DFT results

Task: estimate the r2SCAN+rVV10 result for I41/amd TiO$_2$ (anatase) as a freestanding (100) slab 8 cation layers thick (2×1 cell, with 2 × (O replaced by 2 Cl) on each face per 72 Å² cell) (remark: not checked against measurements).
Answer: mean bond length of Cl bound to 1 cation (at the surface) 2.21 Å, mean Bader charge of Cl bound to 1 cation (at the surface) -0.52 e, mean bond length of Cl bound to 2 cations (at the surface) 2.48 Å, mean Bader charge of Cl bound to 2 cations (at the surface) -0.58 e, mean bond length of O bound to 2 cations (at the surface) 1.81 Å and mean Bader charge of O bound to 2 cations (at the surface) -1.01 e